fluornatrocoulsellite (AlMg3CaNa3F14) by r2SCAN => u_rms of Na along c at 298 K 0.136 angstrom, u_rms of Na perpendicular to c at 298 K 0.156 angstrom, u_rms of Ca along c at 298 K 0.084 angstrom, u_rms of Ca perpendicular to c at 298 K 0.096 angstrom, u_rms of Mg along c at 298 K 0.081 angstrom, u_rms of Mg perpendicular to c at 298 K 0.075 angstrom
CuAgSr2O4 (space group P4/mmm, tetragonal) by r2SCAN => u_rms of O along c at 298 K 0.108 angstrom, u_rms of O perpendicular to c at 298 K 0.082 angstrom
Sr2Mg(BO3)2 (space group C2/m) by r2SCAN => rms displacement of Sr along the a axis at 298 K 0.070 angstrom, RMS atomic displacement (Sr, b axis, 298 K) 0.079 angstrom, u_rms of Sr along c at 298 K 0.090 angstrom, rms displacement of Mg along the a axis at 298 K 0.077 angstrom, RMS atomic displacement (Mg, b axis, 298 K) 0.068 angstrom, u_rms of Mg along c at 298 K 0.078 angstrom
SnMnAg2Se4 (space group Pmn21, orthorhombic) by r²SCAN+rVV10 => rms displacement of Ag along the a axis at 298 K 0.234 angstrom, RMS atomic displacement (Ag, b axis, 298 K) 0.208 angstrom, u_rms of Ag along c at 298 K 0.190 angstrom, rms displacement of Mn along the a axis at 298 K 0.145 angstrom, RMS atomic displacement (Mn, b axis, 298 K) 0.162 angstrom, u_rms of Mn along c at 298 K 0.152 angstrom
Er2CuS2O14Te2 (space group P-1, triclinic) by r2SCAN => rms displacement of Er along the a axis at 298 K 0.076 angstrom, RMS atomic displacement (Er, b axis, 298 K) 0.075 angstrom, u_rms of Er along c at 298 K 0.079 angstrom, rms displacement of Cu along the a axis at 298 K 0.072 angstrom, RMS atomic displacement (Cu, b axis, 298 K) 0.095 angstrom, u_rms of Cu along c at 298 K 0.088 angstrom
Ti2ZnMgO6 (space group R3, rhombohedral) by r2SCAN => u_rms of O along c at 298 K 0.076 angstrom, u_rms of O perpendicular to c at 298 K 0.070 angstrom
BaPdS2 (space group Cmcm) by r²SCAN+rVV10 => rms displacement of S along the a axis at 298 K 0.099 angstrom, RMS atomic displacement (S, b axis, 298 K) 0.106 angstrom, u_rms of S along c at 298 K 0.117 angstrom
Sr3VN3 (space group Cmcm) by r2SCAN => rms displacement of Sr along the a axis at 298 K 0.096 angstrom, RMS atomic displacement (Sr, b axis, 298 K) 0.091 angstrom, u_rms of Sr along c at 298 K 0.084 angstrom, rms displacement of V along the a axis at 298 K 0.079 angstrom, RMS atomic displacement (V, b axis, 298 K) 0.069 angstrom, u_rms of V along c at 298 K 0.069 angstrom
Fe2C (space group Pnnm) by r2SCAN => rms displacement of Fe along the a axis at 298 K 0.067 angstrom, RMS atomic displacement (Fe, b axis, 298 K) 0.066 angstrom, u_rms of Fe along c at 298 K 0.063 angstrom, rms displacement of C along the a axis at 298 K 0.072 angstrom, RMS atomic displacement (C, b axis, 298 K) 0.072 angstrom, u_rms of C along c at 298 K 0.062 angstrom
Na3YBr6 (space group P21/c) by r²SCAN+rVV10 => rms displacement of Br along the a axis at 298 K 0.169 angstrom, RMS atomic displacement (Br, b axis, 298 K) 0.160 angstrom, u_rms of Br along c at 298 K 0.175 angstrom
Ba2P2TeO9 (space group P-1, triclinic) by r2SCAN => rms displacement of Te along the a axis at 298 K 0.080 angstrom, RMS atomic displacement (Te, b axis, 298 K) 0.084 angstrom, u_rms of Te along c at 298 K 0.084 angstrom, rms displacement of O along the a axis at 298 K 0.111 angstrom, RMS atomic displacement (O, b axis, 298 K) 0.111 angstrom, u_rms of O along c at 298 K 0.114 angstrom
NpLi4O5 (space group I4/m, tetragonal) by r2SCAN => u_rms of Li along c at 298 K 0.136 angstrom, u_rms of Li perpendicular to c at 298 K 0.121 angstrom, u_rms of Np along c at 298 K 0.053 angstrom, u_rms of Np perpendicular to c at 298 K 0.060 angstrom, u_rms of O along c at 298 K 0.094 angstrom, u_rms of O perpendicular to c at 298 K 0.085 angstrom
Co3Fe2Ge (space group P-3m1, trigonal) by r2SCAN => u_rms of Fe along c at 298 K 0.061 angstrom, u_rms of Fe perpendicular to c at 298 K 0.060 angstrom, u_rms of Co along c at 298 K 0.062 angstrom, u_rms of Co perpendicular to c at 298 K 0.062 angstrom, u_rms of Ge along c at 298 K 0.064 angstrom, u_rms of Ge perpendicular to c at 298 K 0.063 angstrom
MgCaSrAs2 (space group Cmc21, orthorhombic) by r²SCAN+rVV10 => rms displacement of Mg along the a axis at 298 K 0.090 angstrom, RMS atomic displacement (Mg, b axis, 298 K) 0.098 angstrom, u_rms of Mg along c at 298 K 0.112 angstrom, rms displacement of As along the a axis at 298 K 0.083 angstrom, RMS atomic displacement (As, b axis, 298 K) 0.091 angstrom, u_rms of As along c at 298 K 0.110 angstrom
Sr2Fe2O5 (space group Ima2) by r²SCAN+U => rms displacement of O along the a axis at 298 K 0.088 angstrom, RMS atomic displacement (O, b axis, 298 K) 0.088 angstrom, u_rms of O along c at 298 K 0.092 angstrom
GaAl2N3 (space group Cc) by r2SCAN => rms displacement of N along the a axis at 298 K 0.059 angstrom, RMS atomic displacement (N, b axis, 298 K) 0.059 angstrom, u_rms of N along c at 298 K 0.060 angstrom
BaHf(PO4)2 (space group P-3) by r2SCAN => u_rms of Ba along c at 298 K 0.090 angstrom, u_rms of Ba perpendicular to c at 298 K 0.122 angstrom, u_rms of Hf along c at 298 K 0.078 angstrom, u_rms of Hf perpendicular to c at 298 K 0.069 angstrom, u_rms of P along c at 298 K 0.082 angstrom, u_rms of P perpendicular to c at 298 K 0.072 angstrom
CaAsP (space group Pm, monoclinic) by r2SCAN => rms displacement of Ca along the a axis at 298 K 0.101 angstrom, RMS atomic displacement (Ca, b axis, 298 K) 0.091 angstrom, u_rms of Ca along c at 298 K 0.105 angstrom, rms displacement of As along the a axis at 298 K 0.097 angstrom, RMS atomic displacement (As, b axis, 298 K) 0.085 angstrom, u_rms of As along c at 298 K 0.104 angstrom
In2Ag2TeS3 (space group C2, monoclinic) by r²SCAN+rVV10 => rms displacement of Te along the a axis at 298 K 0.162 angstrom, RMS atomic displacement (Te, b axis, 298 K) 0.126 angstrom, u_rms of Te along c at 298 K 0.143 angstrom, rms displacement of S along the a axis at 298 K 0.135 angstrom, RMS atomic displacement (S, b axis, 298 K) 0.134 angstrom, u_rms of S along c at 298 K 0.134 angstrom
Au2SrSi2 (space group I4/mmm, tetragonal) by r2SCAN => u_rms of Sr along c at 298 K 0.086 angstrom, u_rms of Sr perpendicular to c at 298 K 0.086 angstrom, u_rms of Au along c at 298 K 0.103 angstrom, u_rms of Au perpendicular to c at 298 K 0.109 angstrom, u_rms of Si along c at 298 K 0.085 angstrom, u_rms of Si perpendicular to c at 298 K 0.091 angstrom
CuHoPbSe3 (space group Pnma, orthorhombic) by r2SCAN => rms displacement of Cu along the a axis at 298 K 0.119 angstrom, RMS atomic displacement (Cu, b axis, 298 K) 0.134 angstrom, u_rms of Cu along c at 298 K 0.137 angstrom, rms displacement of Se along the a axis at 298 K 0.102 angstrom, RMS atomic displacement (Se, b axis, 298 K) 0.095 angstrom, u_rms of Se along c at 298 K 0.101 angstrom
K6InTe4Cl (space group P63mc) by r²SCAN+rVV10 => u_rms of K along c at 298 K 0.183 angstrom, u_rms of K perpendicular to c at 298 K 0.171 angstrom, u_rms of In along c at 298 K 0.151 angstrom, u_rms of In perpendicular to c at 298 K 0.119 angstrom, u_rms of Te along c at 298 K 0.168 angstrom, u_rms of Te perpendicular to c at 298 K 0.153 angstrom
CrMnLaSr3O8 (space group Amm2, orthorhombic) by r²SCAN+U => rms displacement of Sr along the a axis at 298 K 0.074 angstrom, RMS atomic displacement (Sr, b axis, 298 K) 0.074 angstrom, u_rms of Sr along c at 298 K 0.064 angstrom, rms displacement of La along the a axis at 298 K 0.071 angstrom, RMS atomic displacement (La, b axis, 298 K) 0.074 angstrom, u_rms of La along c at 298 K 0.057 angstrom
Ba7Al(BO3)6 (space group R-3) by r2SCAN => u_rms of Ba along c at 298 K 0.104 angstrom, u_rms of Ba perpendicular to c at 298 K 0.102 angstrom, u_rms of Al along c at 298 K 0.077 angstrom, u_rms of Al perpendicular to c at 298 K 0.084 angstrom, u_rms of B along c at 298 K 0.087 angstrom, u_rms of B perpendicular to c at 298 K 0.092 angstrom
molybdenum diphosphide (MoP2) (space group Cmc21, orthorhombic) by r2SCAN => rms displacement of Mo along the a axis at 298 K 0.046 angstrom, RMS atomic displacement (Mo, b axis, 298 K) 0.047 angstrom, u_rms of Mo along c at 298 K 0.048 angstrom, rms displacement of P along the a axis at 298 K 0.065 angstrom, RMS atomic displacement (P, b axis, 298 K) 0.057 angstrom, u_rms of P along c at 298 K 0.058 angstrom
ScPSe2S2 (space group P-1, triclinic) by r²SCAN+rVV10 => rms displacement of Sc along the a axis at 298 K 0.104 angstrom, RMS atomic displacement (Sc, b axis, 298 K) 0.110 angstrom, u_rms of Sc along c at 298 K 0.142 angstrom, rms displacement of P along the a axis at 298 K 0.102 angstrom, RMS atomic displacement (P, b axis, 298 K) 0.104 angstrom, u_rms of P along c at 298 K 0.136 angstrom
MgMnGe2O6 (space group C2/c) by r²SCAN+U => rms displacement of Ge along the a axis at 298 K 0.062 angstrom, RMS atomic displacement (Ge, b axis, 298 K) 0.068 angstrom, u_rms of Ge along c at 298 K 0.065 angstrom, rms displacement of O along the a axis at 298 K 0.081 angstrom, RMS atomic displacement (O, b axis, 298 K) 0.082 angstrom, u_rms of O along c at 298 K 0.078 angstrom
ScSe3 (space group Cmcm, orthorhombic) by r²SCAN+rVV10 => rms displacement of Sc along the a axis at 298 K 0.087 angstrom, RMS atomic displacement (Sc, b axis, 298 K) 0.093 angstrom, u_rms of Sc along c at 298 K 0.087 angstrom, rms displacement of Se along the a axis at 298 K 0.091 angstrom, RMS atomic displacement (Se, b axis, 298 K) 0.096 angstrom, u_rms of Se along c at 298 K 0.091 angstrom
monoclinic BaCO3 (space group P21/m) by r2SCAN => rms displacement of O along the a axis at 298 K 0.125 angstrom, RMS atomic displacement (O, b axis, 298 K) 0.112 angstrom, u_rms of O along c at 298 K 0.136 angstrom
CrGaS3 (space group C2/c, monoclinic) by r2SCAN => rms displacement of Ga along the a axis at 298 K 0.088 angstrom, RMS atomic displacement (Ga, b axis, 298 K) 0.083 angstrom, u_rms of Ga along c at 298 K 0.082 angstrom, rms displacement of Cr along the a axis at 298 K 0.076 angstrom, RMS atomic displacement (Cr, b axis, 298 K) 0.072 angstrom, u_rms of Cr along c at 298 K 0.071 angstrom
Na6Be8O11 (space group P-1) by r2SCAN => rms displacement of O along the a axis at 298 K 0.106 angstrom, RMS atomic displacement (O, b axis, 298 K) 0.084 angstrom, u_rms of O along c at 298 K 0.110 angstrom
BaYCuTe2Se (space group Cmcm) by r²SCAN+rVV10 => rms displacement of Cu along the a axis at 298 K 0.160 angstrom, RMS atomic displacement (Cu, b axis, 298 K) 0.126 angstrom, u_rms of Cu along c at 298 K 0.122 angstrom, rms displacement of Te along the a axis at 298 K 0.094 angstrom, RMS atomic displacement (Te, b axis, 298 K) 0.093 angstrom, u_rms of Te along c at 298 K 0.097 angstrom